1. H2 on the Si-precovered (12.1 atoms nm⁻²), Si-terminated tetragonal WSi2(112) surface, cell cross-section 1.24 nm^2: r2SCAN+rVV10//rev-vdW-DF2 (remark: the same calculation in rev-vdW-DF2 missed its lab check on clean surfaces) adsorption energy ΔE_ads (exothermic negative) -0.07 eV, change in adsorbate binding energy from the clean surface (positive = weakened, negative = strengthened) -0.01 eV
2. O-precovered Ru(0001) (0.25 ML, hcp sites, 2×2), C atom (in C6H14NSi; bonded to 3 H and C; one of 4 alike) of reacted SiH3(NiPr2) (split into C6H14NSi (on O and Ru) and 3 × H (on Ru)), areal coverage of 0.99 per square nanometer: RPBE ΔSCF on r2SCAN+rVV10 geometries (remark: not checked against measurements; other products may be lower; the hole is probably overscreened in this small cell) C 1s binding energy shift with respect to C bound to 3 H and another C in gaseous SiH3(NiPr2) (adsorbate-free surface's work function added) -0.63 eV
3. Al1 Os1 [Pm-3m], Mn diffusing by the vacancy mechanism, Os sublattice, paired with V_Os, rich limits at the elemental references or the onset of spontaneous vacancy formation, other compounds not considered: r2SCAN (remark: this method missed its lab check; an upper bound; diffusion in real samples may be far faster) Q with thermal equilibrium vacancies (Os-rich limit) 4.30 eV, Q with thermal equilibrium vacancies (Al-rich limit) 3.41 eV
4. reaction Rh(hfac)(CO)2* → Rh(CO)2* + hfac* on Rh(111) precovered with 2.5 CH3 per nm², 1.57 nm² cell, hfac: hexafluoroacetylacetonate: harmonic transition-state theory on optB88-vdW//rev-vdW-DF2 (remark: the same calculation in rev-vdW-DF2 missed its lab check on clean surfaces' barriers; the barrier may be too high, as the path starts above the reactants' lowest state; the search may have missed a lower arrangement of the layer; may be too fast, as any rise to the separated fragments isn't counted) log10 of the rate constant of the forward reaction in s⁻¹ at 200 °C 4.7, log10 of the rate constant of the forward reaction in s⁻¹ at 300 °C 6.3, log10 of the rate constant of the forward reaction in s⁻¹ at 400 °C 7.4, log10(sr) at 300 °C, with sr the reactive sticking coefficient without blocking by the layer 0.0
5. Al2 Au1 [Fm-3m], K_Al: r2SCAN (remark: not checked against measurements; may not be converged with the cell's size) K impurity formation energy, referenced to bulk K and bulk Al 3.32 eV
6. 4H-SiC [P63mc], Cl on C's site next to vanadium (V, which isn't a vacancy) on Si's site, on the hexagonal site of C and the hexagonal site of Si, net spin 2 μB at charge 0 and 3 μB at charge -1, in a metastable form at charge 0: DD-r2SCAN (remark: the spin is unsure; depends on the cell's size; such values missed their lab check) vertical emission energy for radiative electron capture at charge state 0 0.16 eV, optical ionization energy (vertical) for electron detrapping from charge -1 1.07 eV, vertical luminescence energy for valence-band hole capture, initial defect charge -1 2.43 eV, vertical photoionisation energy for hole release from charge state 0 3.34 eV
7. orthorhombic (Pca2_1) ZrO2(001) ferroelectric capacitor with Ti-terminated TiN(111) electrodes at zero bias, 8 cation planes thick, rock-salt TiN strained to fit the film, abrupt single-domain model, polarization counted from cubic fluorite, with 1/2 O removed for each outermost cation at its top interface, polarized toward the top interface, planes counted from the interface that the polarization points away from: r2SCAN+rVV10 (remark: not checked against measurements) layer-projected DOS at the Fermi energy, cation layer 1 0.24 per eV per cation, layer-projected DOS at the Fermi energy, cation layer 2 0.019 per eV per cation, layer-projected DOS at the Fermi energy, cation layer 3 0.0028 per eV per cation, layer-projected DOS at the Fermi energy, cation layer 4 0.0021 per eV per cation, layer-projected DOS at the Fermi energy, cation layer 5 0.010 per eV per cation, layer-projected DOS at the Fermi energy, cation layer 6 0.12 per eV per cation
8. B1 MgO, (N_O–Ti_Mg) defect complex, charge +2, spin 1/2, about C2v symmetry, nucleus: O with 1 Ti at 2.01 Å and 5 Mg at 2.14 to 2.23 Å, 4.01 Å from the atom with the most spin: HSE06 principal component of A(¹⁷O) with the smallest absolute value 1.79 MHz, intermediate-magnitude principal value of the ¹⁷O hyperfine tensor 2.10 MHz, principal component of A(¹⁷O) with the largest absolute value 2.62 MHz, core-polarization contribution to the ¹⁷O isotropic hyperfine coupling constant -0.28 MHz
9. amorphous GaZnO_x (Ga/Zn = 2/1), H atom (neighbours Ga at 1.55 Å (which has 3 O); nearest O at 2.54 and 2.67 Å) at interstitial H (charge -1; as H on metal; nearest metals Ga at 1.5 Å, Zn at 2.4 Å, Ga at 2.5 Å, Ga at 2.9 Å and Ga at 3.3 Å): r2SCAN (remark: such values missed their lab check, which had only other elements; a learned potential made the glass; usually not the lowest form at this charge) C_Q (e²qQ/h) of ²H 0.079 MHz, η (EFG) 0.04
10. NO on a β-Si3N4(0001) substrate with OH and NH areal densities of 6.0 and 6.0 nm⁻², respectively, adsorbed as the whole molecule, 0.67 per square nanometre: rev-vdW-DF2//r2SCAN+rVV10 (remark: not checked against measurements; the surface is metastable, as it has a lower form) adsorbate binding energy Eb (more negative = stronger binding) -0.18 eV
11. the gas-phase ligand exchange Ir(Me-amd)(CO)2 + SiH3N(CH3)2 → Ir(N(CH3)2)(CO)2 + SiH3N(C(CH3)(NCH3))(CH3), Me-amd: N,N'-dimethylacetamidinate: transition-state theory with Eckart tunneling on ωB97M-V//ωB97X-D3(BJ) (remark: not checked against measurements; a far lower saddle may exist) log10 of the reaction efficiency k/k_coll at 100 °C in the high-pressure limit -17.0, log10 of the reaction efficiency k/k_coll at 200 °C in the high-pressure limit -15.1, log10 of the reaction efficiency k/k_coll at 300 °C in the high-pressure limit -13.7, log10 of the reaction efficiency k/k_coll at 400 °C in the high-pressure limit -12.8
12. gaseous Ru(CH3CH(CH3)O)F4: PBE0-D3(BJ)//ωB97X-D3(BJ) relative energy of the doublet state with respect to the quartet 43.1 kJ/mol
13. clean Ti(0001), Cl atom (in Cl2Hf; bonded to Hf, and to 2 Ti of the surface; one of 2 alike) of reacted HfCl4 (split into Cl2Hf (on Ti) and 2 × Cl (on Ti)), areal coverage of 0.84 per square nanometer: r2SCAN ΔSCF on r2SCAN+rVV10 geometries (remark: its lab check passed, but had no case like this; other products may be lower) Cl 2p3/2 binding energy (referenced to the Fermi level, calibrated to one measured line) 199.76 eV
14. clean ZrN(100) surface with an adsorbed Zn_5 cluster, lowest-energy isomer identified, without surface reaction: r2SCAN+rVV10 (remark: this method missed its lab check; a larger cell may hold a lower, longer shape; the program warned about an electronic state) energy cost of splitting off one atom as an isolated adatom 0.53 eV
15. tetragonal GeO2, Ti_i, optimal growth conditions for doping, Ti at -4.55 eV on a chemical-potential scale where the pure element is 0: r2SCAN with HSE06 band edges (remark: a lower state may be missing; an unsure finite-size correction; not checked against measurements) formation energy in the +4 charge state with the Fermi level at the valence band maximum -4.58 eV, formation energy in the +3 charge state with the Fermi level at the valence band maximum -2.02 eV, formation energy with the Fermi level at midgap 2.93 eV
16. bare RuO2(110), ordered monolayer of the thiol C8H18S (R-SH → RS* + H*, R = octyl, H* on a surface anion): r2SCAN+rVV10 on rev-vdW-DF2 geometries (remark: this kind of calculation missed its lab check; r2SCAN+rVV10's magnetism here may be an artefact; at one density or more, a packing that reacted further is lower, so the layer may not last; at one density or more, without spin, though the layer may be magnetic) molecular areal density of lowest energy per molecule (candidates 2.55, 3.4 and 5.1) 2.55 molecules/nm²
17. amorphous GaZnO_x (Ga/Zn = 1/1), Ga atom (neighbours O at 1.83, 1.85, 1.93, 1.99 and 2.18 Å; nearest metal Zn at 2.94 Å; 4.87 Å from the defect) at an O vacancy holding one H (charge 0; as H on metal; the missing O was bonded to 3 Ga; nearest metals Ga at 1.9 Å, Ga at 2.0 Å, Ga at 2.4 Å, Zn at 2.9 Å and Zn at 3.4 Å): r2SCAN (remark: a learned potential made the glass; it may ionize in a larger cell; this form is never the stable one in HSE06) l = 0 component of the spin population in the atom's PAW augmentation sphere 0.004 electrons, on-site p spin magnetisation within the PAW radius 0.001 electrons, d spin density integrated over the atom's PAW sphere 0.000 electrons
18. Al7 In1 N8 [Cm], Sr_Al, ordered compound, not a random alloy, Wyckoff site 2a, 4 × N at d_avg = 1.91 Å: DD-RSH-CAM (remark: a charge may not be stable; this method missed its lab check on levels) ZPL position for electron capture by a center of charge 0 3.52 eV, structural relaxation energy after a defect of charge 0 captures an electron 0.79 eV, average phonon energy for electron capture in charge state 0 67 meV, lower bound on the Huang–Rhys factor S for electron capture in charge state 0 11.8, classical nonradiative multiphonon (NMP) barrier for electron capture in charge state 0 2.36 eV, luminescence band maximum for radiative capture of an electron by the defect with charge 0 2.73 eV
19. diffusion of Si along the fcc Al Σ5 (210)[001] symmetric tilt GB: RPBE (remark: the same calculation in r2SCAN missed its lab check) total activation energy for diffusion along [001] 0.46 eV, total activation energy for diffusion along [1-20] 0.81 eV, change in diffusion activation energy from bulk to boundary (direction of lowest activation energy) -0.66 eV, activation energy in the easiest direction minus the bulk value, plus the segregation energy -0.94 eV
20. Mg1 Se8 Zn7 [F-43m], Rh_Zn, alloy with ordered site occupancy, 4b crystallographic site with 4 adjacent selenium atoms, 2.47 Å away on average: r2SCAN with HSE06 band edges (remark: such peaks were too low in GaN) luminescence band maximum for radiative capture of an electron by the defect with charge +1 1.75 eV
21. a-SiC:H with 42 at.% H (modeled as Si40C44H60), one CH4 molecule, at one cell's bottleneck, in a ring of 9 Si and 9 C atoms, centred 1.29 Å from the nearest atom of the undisturbed glass, closest contact H to H 1.69 Å: r2SCAN on r2SCAN+rVV10 geometries (remark: not checked against measurements; the glass is a bond-switching model) bottleneck energy of the easiest permeation path through the glass, relative to the permeant in vacuum 2.97 eV, diffusion barrier (highest point on the lowest-barrier path through the glass, relative to the lowest-energy site) 2.52 eV
22. cubic SrTiO3 (Pm-3m) with Cl on 4.17% of the O sites (2.1×10²¹ cm⁻³), periodic array of neutral dopants, at the undoped r2SCAN lattice, no spin-orbit coupling: TASK on r2SCAN geometries (remark: the same calculation in HSE06 missed its lab check; forms that distort the whole host were lower) optical effective mass for the same electron doping modeled by a rigid Fermi-level shift in the undoped host 0.803 m_0, unscreened free-carrier plasma energy from rigid filling of the undoped host's conduction bands to the same electron concentration 1.90 eV
23. otherwise clean AlN(10-10), reaction GaCl2* → GaCl* + Cl* (decomposition of an adsorbed fragment; the group's Cl moves to a surface Al atom that is three or more bonds from its site, and its Ga atom bonds to a surface N atom that is two bonds from its site) at two bonded surface atoms (Al-H and N-GaCl2), slab area 1.23 nm² per cell: HSE06-D3(BJ)//r2SCAN+rVV10 (remark: its k-points omit Γ, so the gap may be too wide; the surface rearranged as it relaxed) computed thin-slab band gap including surface states at the transition state 3.44 eV, computed band gap of the thin slab with adsorbed products (surface states included) 3.46 eV
24. Ge(100)-(2×1):H (one H per dimer atom) with 18.8 O per nm² adsorbed, removal of one surface atom as Ge(g), 1.28 nm^2 surface supercell: RPBE//r2SCAN+rVV10 (remark: not checked against measurements; a rebuilt layer, which a real surface needn't reach; an upper bound) energy cost of removal at the easiest site found, with any ligands abstracted from the surface 4.89 eV
25. 2H-WS2, (Ta_W–H_i) defect complex, 2H polytype, at the measured lattice, charge 0, atom: S with 2 W at 2.41 Å and 1 Ta at 2.42 Å, 2.4 Å from the defect: r2SCAN QTAIM atomic charge of S in the ground state -0.74 e, S Bader charge variation ΔQ with respect to the perfect lattice -0.06 e
26. low-density a-SiO2 with one extra Rh atom, EF = (E_VBM + E_CBM)/2: PBEsol on r2SCAN geometries (remark: not checked against measurements; the glass is a bond-switching model) minimum-energy charge state q 0.00 e
27. amorphous InZnO_x (In/Zn = 5/1), In atom (bonded to 5 O; 3.40 Å from the defect) at an O vacancy holding two H (charge 0; as two H on metals; the missing O was bonded to 2 In and 1 Zn; nearest metals Zn at 1.9 Å, In at 2.2 Å, In at 2.4 Å, Zn at 3.2 Å and In at 3.4 Å): HSE06 on r2SCAN geometries (remark: such values missed their lab check, which had only other elements; a learned potential made the glass; the structure isn't a minimum in HSE06) C_Q (e²qQ/h) of ¹¹⁵In -255 MHz
28. amorphous GaZnO_x (Ga/Zn = 5/1), O atom (bonded to 3 Ga; 3.23 Å from the defect) at an O vacancy with one H 3.9 Å away (charge +1; as H on metal; the missing O was bonded to 3 Ga; the metals nearest to the vacant site are Ga at 1.8 Å, Ga at 2.1 Å, Ga at 2.4 Å, Ga at 2.9 Å and Ga at 3.2 Å): r2SCAN (remark: such values missed their lab check; a learned potential made the glass) electric quadrupole coupling constant C_Q of the O-17 nucleus 5.89 MHz, η (EFG) 0.70
29. the reaction Al(C2H5)2(EtCp)* → Al(C2H5)(EtCp)* + C2H5* on Al-terminated Ni2Al3(10-11): rev-vdW-DF2 (remark: this method puts whole depositions too far uphill; an adsorbate's ring lies on the surface, and has nearly left its metal) ΔE of reaction with adsorbates at infinite separation -0.50 eV
30. amorphous InGaO_x (In/Ga = 1/1), O atom (bonded to 2 In and 1 Ga at 1.88 to 2.18 Å), non-defective cell, melt-quench realization 6: r2SCAN (remark: such values missed their lab check; a learned potential made the glass) electric quadrupole coupling constant C_Q of the O-17 nucleus 2.73 MHz, η (EFG) 0.51
31. GaN(0001), with NH2 on three in four of the top Ga atoms and NH3 on the rest, after adsorbing 1.9 HF per nm², removal of one surface atom as NH3(g), 1.05 nm² cell: r2SCAN+rVV10 (remark: not checked against measurements; an upper bound; the polar slab has an unscreened field) energy cost of removal at the easiest site found, with any ligands abstracted from the surface 0.34 eV
32. Si1 Ti1 [Pnma], cleavage along the (101) plane, isotypic with FeB, axes ordered b < c < a, fracture between layers 0.38 Å apart, Ti exposed on both fracture faces: r2SCAN areal density of broken bonds 26.9 per nm², longitudinal elastic constant normal to the plane 294 GPa